When a surface Ni atom (bonded to H and 4 Si, and to Si of the adsorbate; 0.2 Å above the adsorbate-free surface's top heavy atom; one of 2 alike) beside intact adsorbed Si2H6 on pristine NiSi(010) in the Pnma setting with b as the smallest lattice parameter (0.89 nm⁻² coverage) is calculated with r2SCAN ΔSCF on r2SCAN+rVV10 geometries (remark: its lab check passed, but had no case like this; the thin slab distorts; the surface is metastable, as it has a lower form; at best metastable, as a reacted form is lower), the nickel 2p3/2 core-electron binding energy shift (ΔCEBE) from the same level in the substrate is -0.27 eV, the initial-state contribution to the Ni 2p3/2 core-level shift relative to the substrate peak is -0.26 eV and the final-state relaxation term in BE(Ni 2p3/2) − BE(substrate Ni 2p3/2) is -0.01 eV.